crystal & case & functional & average bond distance between Ti and the phosphoryl O of the ligand [angstrom] & average titanium–hydroxide bond distance [angstrom] & d$_{avg}$(Ti–OH₂) [angstrom] & number of solute–H···OH₂ hydrogen bonds to the outer waters & no. of H-bonds accepted from outer H₂O \\
\hline
aqueous [Ti(H2PO4)(OH)(H2O)4]⁺ & octahedral, doublet, ligand bound by 1 phosphoryl O, protonated at phosphoryl O ×2; ligand, in any protonation state: phosphate & B3LYP-D4/C-PCM with 12 explicit outer waters & 2.071 & 1.858 & 2.144 & 8 & 3 \\